crystal; symmetry; system; theory; remark; result
trigonal Pt3 S1 Se7 Sn1; #156; V_{Pt}^× center (site 1 of 3), 36-atom host supercell; r2SCAN+D3(BJ); -; N(E) within ~0.4 eV of E_F 0.185 states/eV per atom
hexagonal Ba1 Se3 W3; #176; -; vdW-DF-cx; doubtful: it includes the strain energy of another functional's geometry; ΔE_f -0.65 eV per atom
hexagonal N1 Ti1 Zr2; #194; (11-20)-oriented surface, slab thickness = 7.9 Å; DFT-PBEsol; -; E_vac − E_F 3.16 eV
hexagonal Co2 Sr1 Zn3; #191; V_{Sr}^× center, 36-atom host supercell, chemical potentials taken from the elemental phases; vdW-DF2; doubtful: it includes the strain energy of another functional's geometry; energy of formation 1.37 eV
rhombohedral Bi1 K1 S1 Se1; #160; Se_{i}^× center, 28-atom host supercell, chemical potentials taken from the elemental phases; DFT-HSE06; -; energy of formation 1.42 eV
monoclinic S2 Se1 Te5 V2 W2; #8; -; PET-MAD-S 1.6 (machine-learned potential); doubtful: it includes the strain energy of another functional's geometry; ΔE_f -0.48 eV per atom
tetragonal Hf2 Mg1 Zr1; #99; (1 1 0)-oriented surface, slab thickness = 10.9 Å; DFT-PBEsol; -; E_vac − E_F 3.85 eV
tetragonal Mg1 Pd5 Te1; #123; Cl_{Te} center, sublattice concentration 1/4; DFT-r2SCAN; -; energy of substitution 1.56 eV
tetragonal Hf6 Mn1 Pd4 Ti1; #107; -; SOGGA; not the ground state; "N(E) within ~0.4 eV of E_F 0.829 states/eV per atom; spin polarization near E_F 12.63 %; highest spin magnetic moment among all atomic sites 3.306 Bohr magnetons"
orthorhombic As1 P2 Sb1 Y4; #65; -; PET-MAD-S 1.6 (machine-learned potential); -; "shear modulus (VRH average) 50.74 GPa; aggregate Young's modulus Y (VRH) 124.0 GPa; highest Γ-point phonon frequency of the simulation cell 249.2 cm⁻¹; mixing energy relative to Y4As3Sb and Y4P3Sb in the Cmmm structure 11.70 meV per atom; ν_H 0.222; longitudinal sound speed in the polycrystalline material 5.284 km s⁻¹"
monoclinic Cd3 Hg1 S3 Se1; #8; (0 1 0)-oriented surface, slab thickness = 10.4 Å; r2SCAN+D4; -; ionization potential 6.06 eV
monoclinic At1 I1 N2 Zr2; #15; -; r2SCAN+rVV10; doubtful: it includes the strain energy of another functional's geometry; mixing energy relative to ZrNAt and ZrNI in the Pmmn structure -0.401 meV per atom